Simulation summary

* AlO4ScZn in R3m, no. 160, Cu-for-Zn substitution (CuZn), 1 in 4: PET-OMat-S+D3(BJ) (machine-learned potential) substitution energy 2.66 eV
* ZrTiCoSi2 in I-4m2, Hf substituting for Zr, 1 in 5: revPBE (remark: doubtful: it includes the strain energy of another functional's geometry) substitution energy 0.31 eV